{"compound": "NiPt2Sb2Sn", "space_group": "P63/mmc", "method": "r2SCAN", "mean atomic volume [A^3/atom]": 19.4}
{"compound": "Cu16Hg8PbSi7Te32", "space_group": "P-42m", "method": "HSEsol", "theoretical E_g [eV]": 0.53}
{"compound": "B6MoNb2", "space_group": "P6/mmm", "method": "r2SCAN", "remark": "the magnetic order is undecided", "site magnetic moment (max.) [Bohr magnetons]": 0.34, "saturation magnetization [T]": 0.00, "abs(P(E_F)) [%]": 0.00, "E(lowest non-FM order) − E(FM) [meV per magnetic atom]": -3}
{"compound": "BaLa3Sr2Te6", "space_group": "P-4m2", "method": "r2SCAN+rVV10", "D_calc [g/cc]": 5.76, "formation energy with respect to competing phases [meV atom⁻¹]": 48, "E_coh [eV/atom]": 4.72, "DOS at the Fermi level [per eV per atom]": 0.43}
{"compound": "Ga3PSe3", "space_group": "C2221", "method": "r2SCAN+rVV10", "mean atomic volume [A^3/atom]": 23.1}
{"compound": "La3LiMgO6", "space_group": "R-3c", "method": "r2SCAN", "formation energy with respect to competing phases [meV atom⁻¹]": 39}
{"compound": "ordered KTa0.5Nb0.5O3(110) surface", "space_group": "P4mm", "method": "r2SCAN", "surface energy [J/m2]": 1.17}
{"compound": "barium orthoplumbate", "space_group": "Pbam", "method": "PBEsol", "heat of formation [eV/atom]": -2.02}
{"compound": "CaCoAlO4", "space_group": "Pnma", "system": "(100) surface, no spin", "method": "r2SCAN", "E_vac − E_VBM [eV]": 1.83}
{"compound": "Pd6P5S7", "space_group": "P1", "method": "r2SCAN", "mean atomic volume [A^3/atom]": 19.1}
{"compound": "O6Si2Ti", "space_group": "P-1", "method": "r2SCAN", "shear modulus [GPa]": 30, "Young's modulus of elasticity [GPa]": 76}
{"compound": "ZnGa2HfN4", "space_group": "Pmn21", "method": "HSE06", "theoretical E_g [eV]": 3.43}
{"compound": "ordered Ba0.5Sr1.5GaNbO6", "space_group": "P42/mcm", "system": "neutral oxygen vacancy defect (Vac_O), O-rich", "method": "r2SCAN", "defect formation energy [eV]": 5.71}
{"compound": "BiH2LiO4", "space_group": "Pm", "method": "r2SCAN+D4", "mean atomic volume [A^3/atom]": 10.4}
{"compound": "Ba8O6Sn", "space_group": "Amm2", "method": "r2SCAN", "net magnetization [μB/atom]": 0.00}
{"compound": "FH4In3O6", "space_group": "P21", "method": "HSE06+D3", "theoretical direct band gap [eV]": 3.15, "theoretical E_g^SOC [eV]": 3.15, "D_calc [g/cc]": 5.10, "formation energy with respect to competing phases [meV atom⁻¹]": 64}
{"compound": "Ca8Cs3Ni8P16Ru16Si8", "space_group": "Immm", "method": "r2SCAN", "mean atomic volume [A^3/atom]": 18.4}
{"compound": "B3NbO6", "space_group": "Pm", "method": "r2SCAN", "D_calc [g/cc]": 2.90, "formation energy with respect to competing phases [meV atom⁻¹]": 138, "E_coh [eV/atom]": 6.64}
{"compound": "MnNi2Pt3", "space_group": "Cmmm", "method": "r2SCAN", "D_calc [g/cc]": 15.39, "formation energy with respect to competing phases [meV atom⁻¹]": 2, "E_coh [eV/atom]": 5.28, "DOS at the Fermi level [per eV per atom]": 0.58}
{"compound": "Al8MgTi7", "space_group": "I4/mmm", "method": "r2SCAN", "D_calc [g/cc]": 3.65, "formation energy with respect to competing phases [meV atom⁻¹]": 31, "E_coh [eV/atom]": 4.34, "DOS at the Fermi level [per eV per atom]": 0.50}
{"compound": "alpha-lead tellurite", "method": "the study of doping limits (r2SCAN, against HSE06's band edges)", "p-type Fermi level limit above E_v [eV]": 1.52}
{"compound": "Ta2NiSe5", "space_group": "Cmcm", "method": "r2SCAN+rVV10", "minimum swap energy ΔE_swap over pairs of unlike atoms [eV]": 2.42}
{"compound": "C14Cs2Ni3Te4", "space_group": "P6/m", "method": "r2SCAN, for its lowest face", "specific surface energy [J/m2]": 0.05, "work function Φ [eV]": 3.27}
{"compound": "Rh2TlAl", "space_group": "P4/mmm", "method": "r2SCAN", "shear modulus [GPa]": 58, "Young's modulus of elasticity [GPa]": 156}